{"formula": "Rb4H2O2BrCl", "sg": "Pm", "xc": "r2SCAN+D3(BJ)-ATM", "average electron effective mass [m₀]": 0.42}